First-principles data

When tetragonal Cl5 Co1 Tl3 (I4/mcm) is calculated with r2SCAN+U+rVV10, the size of the spin moment per cobalt atom with spin-orbit interaction included is 2.57 μB.

When monoclinic K2 Pu1 Te4 Ti1 (P2/m) is calculated with r2SCAN+rVV10, the size of the spin moment per plutonium atom with spin-orbit interaction included is 4.76 μB, the size of the spin moment per titanium atom with spin-orbit interaction included is 1.03 μB and the total m_s (with SOC) is 5.87 μB per formula unit.

When monoclinic Ce2 Rb2 Se6 U1 (C2/m) is calculated with r2SCAN+rVV10, the size of the spin moment per cerium atom with spin-orbit interaction included is 1.00 μB, the size of the spin moment per uranium atom with spin-orbit interaction included is 1.86 μB and the total m_s (with SOC) is 3.88 μB per formula unit.

We ran r²SCAN on tetragonal As1 Sb1 U1 (P4/nmm) and found that its size of the spin moment per uranium atom with spin-orbit interaction included is 1.90 μB.